DFT results

The etch step F2(g) → F (on a further H) + F (on a further N), with the surface's N-H parted, which frees HF (the first reaction of F2 near the Si-N back bond of (*N)SiF3; once the site has reacted with 2 HF) on Si3N4 (amorphous, surface F: 4.3 nm⁻², surface NH: 4.3 nm⁻²) (at a site with one Si that starts bonded to F at 1.57, F at 1.58, F at 1.58 and N at 1.67 Å, 1.16 nm² cell) was studied in RPBE//r2SCAN+rVV10 (remark: not checked against measurements; its edge-sharing tetrahedra may be unusually reactive; one patch of a glass that a learned potential made; one site of one small amorphous model; the surface is metastable, as it has a lower form), where its energy of the product state with respect to the non-interacting reactants equals -0.86 eV.

the reaction Al(acac)Cl2* → Al(acac)Cl* + Cl* on Al-terminated θ-CuAl2(001) (acac: acetylacetonate) was studied in optB88-vdW//rev-vdW-DF2 (remark: this method puts whole depositions too far uphill; an adsorbate has partly split; the surface itself rearranges), where its reaction energy at infinite separation of the adsorbed species equals -0.12 eV.

splitting of SiClCH3* into co-products CH3* and SiCl* on the (111) face of nickel was studied in rev-vdW-DF2 (remark: not checked against measurements), where its reaction energy at infinite separation of the adsorbed species equals 0.10 eV.

Within rev-vdW-DF2, the reaction chd* → cyclo[CH2CHCHCHCHCH]* + H* on Si-terminated C54-TiSi2(111) (chd: 1,3-cyclohexadiene) (remark: not checked against measurements) is found to have a reaction energy at infinite separation of the adsorbed species of 0.21 eV.

Within optB88-vdW//r2SCAN+rVV10, the reaction [C4H9S]* + ZrCl4 → Cl* + [C4H9S]ZrCl3 at a full inhibitor layer of butanethiol (bound by BuSH → C4H9S* + ½ H2; 5.6 per nm²) on bare TiN(100) surface (1.78 nm² periodic slab model) (remark: not checked against measurements; in the adsorbed product the ligand only bridges to the surface; other bonds change too; the reference layer relaxed to a lower form) is found to have an energy change of reaction from isolated reactants to adsorbed products of 0.66 eV.

the reaction BH2OC(CF3)(CHC(CF3)(O))* → hfac* + BH2* on Ru(0001) (hfac: hexafluoroacetylacetonate) was studied in RPBE//rev-vdW-DF2 (remark: not checked against measurements), where its reaction energy at infinite separation of the adsorbed species equals 0.34 eV.

the dissociation of Si2Cl6* into SiCl2SiCl3* and Cl* on Si-terminated hexagonal MoSi2(10-11) was studied in RPBE//rev-vdW-DF2 (remark: not checked against measurements), where its reaction energy at infinite separation of the adsorbed species equals -0.07 eV.

the reaction CH3NH* → CH2NH* + H* on Mo(321) was studied in optB88-vdW//rev-vdW-DF2 (remark: not checked against measurements), where its reaction energy at infinite separation of the adsorbed species equals -0.13 eV.

The reaction Si-O + HBr → Si-Br + H-O of one molecule with one Si-O bond in carbon-doped oxide (SiCOH) with one CH3 per Si (amorphous Si22C22O33H66 model) (representative scissile bond of 1.63 Å, attacked Si center bearing 3 O and 1 C, departing O 2-fold coordinated by Si with a bond angle of 133°) was studied in PBE0-D3(BJ) on r2SCAN+rVV10 geometries (remark: the same calculation in r2SCAN+rVV10 missed its lab check on reaction energies; the glass is a bond-switching model), where its energy change on reaction, starting from the free gas and the gas-free glass (negative when favoured) equals 0.44 eV.

Within RPBE//rev-vdW-DF2, the elementary step Ta(HBr)(NH2)Br2(ad) → Ta(NH2)Br2(ad) + HBr(ad) on ε-TaN(10-11) terminated by N atoms (remark: this method puts whole depositions too far uphill) is found to have a reaction energy at infinite separation of the adsorbed species of -0.50 eV.

Within rev-vdW-DF2//r2SCAN+rVV10, the reaction SiH3* + H* → SiH2* + H2(g) (elimination from an adsorbed fragment; the group's H leaves with the other site's H) at two bonded surface atoms (Si-SiH3 and Si-H) on otherwise H-passivated Si(110) surface (1.25 nm² simulation cell) (remark: not checked against measurements; the path's product lies well above the lowest) is found to have a ΔE_rxn (separated products) of 2.23 eV, an energy of reaction to the adsorbed products (desorption not included) of 2.16 eV and an E_des of the gaseous product of 0.07 eV.

Within RPBE//rev-vdW-DF2, cleavage of iodine from surface-bound SiF3I, with SiF3 and I both staying adsorbed, on Mo3Si(110) terminated by silicon (remark: not checked against measurements) is found to have a reaction energy at infinite separation of the adsorbed species of -0.96 eV.

Within rev-vdW-DF2//r2SCAN+rVV10, the reaction O-H* + In(NMe2)3 → O-In(NMe2)2* + HNMe2 (first ligand exchange) on OH-covered bixbyite In2O3(111), bridging OH site density 3.4 per nm² (1.78 nm² simulation cell) (remark: not checked against measurements; the path is probably at a poor site) is found to have an energy change on going from the separated reactants to the separated products of -1.76 eV, an E_rxn with the gaseous product still adsorbed, relative to the separated reactants of -2.54 eV and an E_des of the gaseous product of 0.77 eV.

the reaction CH3NH* → CH2NH* + H* on Rh(111) was studied in rev-vdW-DF2 (remark: not checked against measurements), where its reaction energy at infinite separation of the adsorbed species equals -0.16 eV.

Within HSE06-D3(BJ)//r2SCAN+rVV10 with a CCSD(T) cluster correction, the reaction F* + H* → HF(g) (recombinative desorption) at two bonded surface atoms (Ge-F and Ge-H) on otherwise H-passivated Si(110) surface (1.25 nm² simulation cell) (remark: not checked against measurements) is found to have a ΔE_rxn (separated products) of 1.80 eV, an energy of reaction to the adsorbed products (desorption not included) of 1.63 eV and an E_des of the gaseous product of 0.17 eV.

the H-transfer step from adsorbed CH3NH2 to the W(110) surface, CH3NH2* → CH3NH* + H* was studied in r2SCAN+rVV10//rev-vdW-DF2 (remark: not checked against measurements), where its reaction energy at infinite separation of the adsorbed species equals -0.96 eV.

Within r2SCAN+rVV10//rev-vdW-DF2, the dissociation of adsorbed SiClF into adsorbed SiCl and F on the Ni/Si-terminated NiSi(111) surface (remark: not checked against measurements) is found to have a reaction energy at infinite separation of the adsorbed species of -0.97 eV.

Within rev-vdW-DF2, the reaction CH3CH* → CH2CH* + H* on Si-terminated NiSi2(111) (remark: not checked against measurements) is found to have a reaction energy at infinite separation of the adsorbed species of -0.03 eV.

Within rev-vdW-DF2, CHCHCHCCH(ads) → CHCHCHC(ads) + CH(ads) on mixed-terminated (Co/Si) CoSi(100) (remark: not checked against measurements) is found to have a reaction energy at infinite separation of the adsorbed species of -0.15 eV.

The etch step (*O)2SiF2 + HF(g) + HF(g) → (*O)SiF3 + *OH + HF(g) (HF breaking the Si-O back bond, with a second HF as the proton's relay; once the site has reacted with 1 HF) on amorphous SiO2 with 1.4 free OH per nm² (at the Si that starts bonded to F at 1.58, F at 1.58, O at 1.59 and O at 1.60 Å, whose 1.60 Å bond breaks, 1.45 nm² cell) was studied in RPBE//r2SCAN+rVV10 (remark: not checked against measurements; one patch of a glass that a learned potential made; one site of one small amorphous model; the surface is metastable, as it has a lower form), where its ΣE(isolated products) − ΣE(isolated reactants) equals -0.12 eV, its energy of reaction for the most favourable site examined, with reactants and products at infinite separation equals -0.58 eV and its energy of reaction from infinitely separated reactants to surface-bound products prior to desorption equals -0.25 eV.

Within RPBE//rev-vdW-DF2, the H-transfer step from adsorbed C2H2 to the Pt(111) surface, C2H2* → CHC* + H* (remark: not checked against measurements) is found to have a reaction energy at infinite separation of the adsorbed species of 0.79 eV.

CH3C(C)CH3* -> CH3C(C)CH2* + H* on γ-TiAl(110) with Al termination was studied in rev-vdW-DF2 (remark: not checked against measurements), where its reaction energy at infinite separation of the adsorbed species equals -0.12 eV.

Within optB88-vdW//rev-vdW-DF2, the H-transfer step from adsorbed COOH to the Cu(111) surface, COOH* → CO2* + H* (remark: not checked against measurements) is found to have a reaction energy at infinite separation of the adsorbed species of -0.52 eV.

Within rev-vdW-DF2, the surface reaction SiCl2CH2CHCH2* → SiClCH2CHCH2* + Cl* on the Ni-terminated δ-Ni2Si(100) surface (axes b < a < c) (remark: not checked against measurements) is found to have a reaction energy at infinite separation of the adsorbed species of 0.02 eV.

The reaction Si-O + HF → Si-F + H-O of one molecule with one Si-O bond in amorphous Si4O5N2 (mean over 3 typical bonds) was studied in rev-vdW-DF2 on r2SCAN+rVV10 geometries (remark: the same calculation in r2SCAN+rVV10 missed its lab check on reaction energies; a learned potential made the glass; at some sites the attacked bond doesn't fully break), where its energy change on reaction, starting from the free gas and the gas-free glass (negative when favoured) equals 0.42 eV.

Within rev-vdW-DF2, the surface step Al(CH3)2Cl* + ScCl3* → Al(CH3)2Cl2* + ScCl2* on the Al/Sc-terminated (111) face of Al3Sc (remark: this method puts whole depositions too far uphill) is found to have a reaction energy at infinite separation of the adsorbed species of 1.02 eV.

Within r2SCAN+rVV10//rev-vdW-DF2, the reaction Pt(CH3)3(Cp)* → Pt(CH3)2(Cp)* + CH3* on Si-terminated PtSi(011) (axes b < a < c) (remark: this method puts whole depositions too far uphill) is found to have a reaction energy at infinite separation of the adsorbed species of -3.38 eV.

C2H2* ⟶ CHC* + H* at the Si-terminated (011) facet of IrSi (lattice constants b < a < c) was studied in optB88-vdW//rev-vdW-DF2 (remark: not checked against measurements), where its reaction energy at infinite separation of the adsorbed species equals 0.71 eV.

the surface step TaF5* + AlCl2* → TaF4* + AlCl2F* on the aluminum-terminated (110) face of Al3Ta was studied in rev-vdW-DF2 (remark: this method puts whole depositions too far uphill), where its reaction energy at infinite separation of the adsorbed species equals -0.85 eV.

the dissociation of adsorbed CH2N into adsorbed CH2 and N on the Al/Rh-terminated RhAl(110) surface was studied in RPBE//rev-vdW-DF2 (remark: not checked against measurements), where its reaction energy at infinite separation of the adsorbed species equals 1.12 eV.

The reaction Ru(cymene)(chd) → C16H21Ru* + H* (by C-H scission; Ru(cymene)(chd) = (1,3-cyclohexadiene)(p-cymene)ruthenium) on Cu2O(100) with 5.6 bridging OH/nm² (model of native copper oxide) (1.43 nm² periodic slab model) was studied in rev-vdW-DF2//r2SCAN+rVV10 (remark: not checked against measurements), where its energy change of reaction from isolated reactants to adsorbed products equals 0.37 eV.

The reaction H* + H* → H2(g) (recombinative desorption) at two neighbouring top atoms (Ga-H and Ga-H) on H-covered GaN(0001), strained by +3.0% in its plane (H on 3 of every 4 surface atoms, 1.11 nm² slab cell) was studied in rev-vdW-DF2//r2SCAN+rVV10 (remark: not checked against measurements), where its ΔE_rxn (separated products) equals 2.12 eV, its energy of reaction to the adsorbed products (desorption not included) equals 2.00 eV and its E_des of the gaseous product equals 0.13 eV.